{"compound": "TiIrSi2 (titanium iridium silicide)", "space_group": "Pmc21, No. 26", "method": "PBE", "mean density of states in a window of roughly ±0.2 eV centred on EF [states/eV per atom]": 0.618}
{"compound": "CaN2 (calcium nitride)", "space_group": "I4/mmm, No. 139", "system": "(100)-oriented surface, 5.3 Å film", "method": "PBE+D4", "mean density of states in a window of roughly ±0.2 eV centred on EF [states/eV per atom]": 0.617}
{"compound": "Cu2Sb (copper antimonide)", "space_group": "P4/nmm, No. 129", "method": "PBEsol", "mean density of states in a window of roughly ±0.2 eV centred on EF [states/eV per atom]": 0.305}
{"compound": "ScVC2 (scandium vanadium carbide)", "space_group": "R-3m, No. 166", "method": "PBE", "mean density of states in a window of roughly ±0.2 eV centred on EF [states/eV per atom]": 0.219, "average band velocity magnitude at EF [10⁵ m/s]": 4.064}
{"compound": "intermetallic AgAl5", "space_group": "C2/m, No. 12", "method": "PW91", "mean density of states in a window of roughly ±0.2 eV centred on EF [states/eV per atom]": 0.347}
{"compound": "NiCaGeH", "space_group": "P4/nmm, No. 129", "system": "(100)-oriented surface, 3.9 Å film", "method": "PBEsol", "mean density of states in a window of roughly ±0.2 eV centred on EF [states/eV per atom]": 0.533}
{"compound": "intermetallic RuCoNiAl6", "space_group": "P3m1, No. 156", "system": "(11-20)-oriented surface, 4.0 Å film", "method": "PBEsol", "remark": "doubtful", "mean density of states in a window of roughly ±0.2 eV centred on EF [states/eV per atom]": 0.623}
{"compound": "SnHfS2Se2", "space_group": "P2/m, No. 10", "method": "rev-vdW-DF2", "mean density of states in a window of roughly ±0.2 eV centred on EF [states/eV per atom]": 0.208}